First-principles data

r2SCAN meta-GGA predicts that a pair made of F incorporated on the O sublattice and F incorporated on the O sublattice in monoclinic hafnium oxide in P21/c (most stable geometry for each charge state) (remark: the pair may not be bound; not checked against measurements) has a transition level above valence band (+2/0) of 4.42 eV, a pressure coefficient of the transition level's height above the valence band (+2/0) of -9 meV/GPa and a pressure coefficient of the transition level's depth below the conduction band (+2/0) of 15 meV/GPa.
optB88-vdW//rev-vdW-DF2 predicts that splitting of chemisorbed AlBrCl2 into adsorbed AlCl2 and a bromine adatom on Al-terminated Al3Ta(110) (remark: the same calculation in rev-vdW-DF2 missed its lab check) has an activation barrier from the adsorbed reactant of 0.47 eV and an energy of the transition state relative to the gas-phase reactant of -1.88 eV.
a collision-limit estimate on ωB97M(2)//PBE0-D3(BJ) with Lindemann falloff predicts that the gas-phase reaction Zn(iPr-amd)(C2H5) → Zn(iPr-amd) + C2H5 (iPr-amd: N,N'-diisopropylacetamidinate) (remark: not checked against measurements) has a log10 of an upper bound on the rate constant in s⁻¹ (300 °C, in 100 Pa of N2) of -6.4.
r2SCAN with HSE06 band edges gives Al incorporated on the Li sublattice in ferroelectric lithium tantalate in R3c (optimal growth conditions for doping, Al at -1.86 eV and Li at -1.64 eV on a chemical-potential scale where the pure elements are 0) (remark: not checked against measurements) a formation energy with Fermi level at valence band top (charge +2) of -8.06 eV and a formation energy with Fermi level in mid gap of -2.62 eV.
r2SCAN-D4//ωB97X-D3(BJ) predicts that the gas-phase ion-pair formation e⁻ + SiF3(dmae) → SiF3⁻ + dmae⁺ (rearranged) + e⁻ (dmae: 2-dimethylaminoethoxo) (remark: not checked against measurements) has a thermochemical threshold energy at 0 K of 8.15 eV.
DFT (PBEsol) gives Ga-doped wurtzite Al0.75Sc0.25N with Ga on 8.33% of cation sites ((0001) growth plane, 0% biaxial strain, one quasi-random Al32Sc12Ga4N48 simulation cell, free of domain walls) (remark: the same calculation in r2SCAN+rVV10 missed its lab check) a piezoelectric constant d33,f of a clamped film (along its normal) of 9.51 pm/V.
PBEsol at r2SCAN's lattice gives a pair made of the vacancy and H in an interstitial position in cubic diamond (carbon) (trigonal C_3v center, charge q = -1) a bond length H-C (at the defect) of 1.093 Å.
RPBE//rev-vdW-DF2 predicts that the reaction Ru(EtCp)(dmpd)* → Ru(EtCp)* + dmpd* on Ru(0001) precovered with 5.0 H per nm² (1.59 nm² cell, dmpd: 2,4-dimethylpentadienyl) (remark: the search may have missed a lower arrangement of the layer; DFT didn't follow the whole path; the clean surface's value is doubtful) has an energy of the transition state less that on the clean surface, both relative to the gas of 0.28 eV.
PBEsol on r2SCAN+rVV10 geometries gives a tetragonal PbTiO3(001) thin film (space group P4mm) with platinum (001) top and bottom electrodes shorted together (16 cation planes thick, ending in TiO2 below and PbO above, fcc Pt strained to fit the film, abrupt single-domain model, at the bottom electrode) (remark: the same calculation in r2SCAN+rVV10 missed its lab check; a band edge is near the Fermi level in r2SCAN+rVV10, so carriers may spill into the film; includes any change in the interface's bonding) a change in the electron barrier on polarization switching (pointing away from the electrode minus toward it) of 0.84 eV.
DD-RSH-CAM predicts that Pd on Ti's site in rutile TiO2 in P42/mnm (remark: a further charge may be stable) has a highest stable charge of 0.00 e.
r2SCAN+rVV10 with PBEsol's Born charges and ε∞ predicts that a rock-salt MgO supercell with 2 of its 16 Mg atoms replaced by Be (one quasi-random cell, (001) film clamped to the lattice of VN, space group P1, pseudocubic axes a ≤ b, single domain at 0 K and fixed strain) (remark: not checked against measurements; r2SCAN+rVV10 misses the rise in permittivity seen in real (Be,Mg)O films) has a permittivity between fields of ±1 MV/cm (normal to the film) of 10.9, a polarization induced by 1 MV/cm (normal to the film) of 0.88 μC/cm² and an energy density stored at 1 MV/cm (normal to the film) of 0.44 J/cm³.
r2SCAN meta-GGA gives an O atom (of a hydroxyl; neighbours Ga at 1.90 Å (which has 4 O), Ga at 2.03 Å (5 O); H at 0.978 Å; 0.98 Å from the defect) at interstitial H (charge +1; as a hydroxyl; nearest metals Ga at 2.3 Å, Ga at 2.4 Å, In at 2.6 Å, Ga at 3.0 Å and Ga at 3.0 Å) in amorphous InGaZnO4 quenched at 3 K/ps (remark: such values missed their lab check; a learned potential made the glass) a quadrupole coupling C_Q of ¹⁷O of 5.44 MHz and a field-gradient asymmetry η of 0.71.
ωB97M-V//ωB97X-D3(BJ) predicts that the gas-phase dissociation AlMe2(NiPr2)⁻ → AlMe2⁻ + NiPr2 (remark: not checked against measurements; the ion is at best metastable) has a dissociation energy at 0 K of 2.82 eV.
DD-RSH-CAM gives As incorporated on the B sublattice in c-boron nitride a transition level above valence band (+2/+1) of 4.52 eV, a transition level below conduction band (+2/+1) of 2.02 eV, a transition level above valence band (+1/0) of 4.88 eV and a transition level below conduction band (+1/0) of 1.66 eV.
r2SCAN ΔSCF on HSE06 geometries gives an O atom (bonded to 2 Sn at 1.95 to 1.97 Å with an angle of 134°; 3.1 Å into the rutile SnO2 from the interface) in a stack of amorphous SiO2 on rutile SnO2(101) (remark: atoms' shifts narrowly missed their lab check; one small model of the interface) a core-level O 1s binding-energy shift (relative to the mean line inside the rutile SnO2) of -1.32 eV.
RPBE//r2SCAN+rVV10 gives the reaction Ca* + 2 F* + Hhfac(g) → Ca vacancy + CaF(hfac)(g) + HF(g) at a top Ca atom (originally bonded to 7 F) on CaF2(111) facet (surface unit cell of 1.52 nm²) (remark: r2SCAN+rVV10 missed its lab check on which materials etch) an overall reaction energy per atom removed of 4.06 eV.
r2SCAN meta-GGA predicts that a Ga atom (bonded to 5 O at 1.85 to 2.24 Å) in amorphous Ga2O3 (defect-free, quenched sample 3) (remark: such values missed their lab check; a learned potential made the glass; the sign means little, as η is near 1) has a quadrupole coupling C_Q of ⁷¹Ga of -15.9 MHz and a field-gradient asymmetry η of 0.92.
scalar-relativistic MP2 gives the O–Hg pair (neutral atoms, isolated) (lowest state found, impact parameter b = 0, vs. E_cm) (remark: not checked against measurements) a distance of closest approach (at 1000 eV) of 0.4985 Å and a distance of closest approach (at 3000 eV) of 0.336 Å.
a collision-limit estimate on ωB97M-V//PBE0-D3(BJ) predicts that the gas-phase reaction Mg(NMe2)2 → Mg(NMe2) + NMe2 (remark: not checked against measurements) has a log10 of an upper bound on the high-pressure rate constant in s⁻¹ (200 °C) of -11.9, a log10 of an upper bound on the high-pressure rate constant in s⁻¹ (300 °C) of -6.4 and a log10 of an upper bound on the high-pressure rate constant in s⁻¹ (400 °C) of -2.6.
rev-vdW-DF2 gives iPrOH adsorbed on bare NiAl(110) (coverage 1.08 per nm², intact) a shortest bond from adsorbate O to surface Al of 2.02 Å.
rev-vdW-DF2//r2SCAN+rVV10 gives the etch step (*N)2SiF2 + FNO(g) → (*N)SiF3 + *N(NO) (FNO breaking the Si-N back bond; once the site has reacted with 1 HF; the site also has a dative bond to *NH2) on β-Si3N4(0001) with 6.0 NH2 and 6.0 NH per nm² (1.50 nm² cell) (remark: r2SCAN+rVV10 missed its lab check on barriers; a lower path may exist) an activation barrier (from the adsorbed state) of 0.60 eV, a transition-state energy (relative to the separated reactants) of 0.19 eV, a reverse barrier of 0.72 eV and an overall barrier (largest rise from any state to a later one) of 0.60 eV.
harmonic transition-state theory on rev-vdW-DF2 gives SiHF3* → SiF3* + H* on Rh(111) (remark: this method missed its lab check on barriers; it probably has a faster way to split; no saddle was found on the path) a log10 of the forward rate constant in s⁻¹ (200 °C) of 12.7, a log10 of the forward rate constant in s⁻¹ (300 °C) of 12.8, a log10 of the forward rate constant in s⁻¹ (400 °C) of 12.9, a log10 of the backward rate constant in s⁻¹ (300 °C, per site at unit coverages) of 1.6 and a log10 of the reaction probability per collision from the gas (300 °C) of -0.8.
DFT (PBEsol) gives Al_Ir at the 60° 1/2⟨110⟩ dislocation in iridium (Ir) in Fm-3m (Burgers vector b = 1/2⟨110⟩, ξ = ⟨110⟩, glide on (111), linear defect density of 1 per 8.1 Å) (remark: the same calculation in r2SCAN missed its lab check in other metals) a binding energy to the dislocation (positive if they attract) of 0.44 eV.
ωB97M-V//ωB97X-D3(BJ) gives gaseous AlF(OH) (name: fluoro(hydroxo)aluminium) a Al 3s share of the orbital emptied by vertical ionization of 57 %, a Al 3p share of the orbital emptied by vertical ionization of 17 %, a O 2p share of the orbital emptied by vertical ionization of 11 %, a F 2p share of the orbital emptied by vertical ionization of 6 %, a share of the orbital emptied by vertical ionization that lies outside the free atoms' occupied shells of 7 % and a root-mean-square radius of the orbital emptied by vertical ionization of 1.6 Å.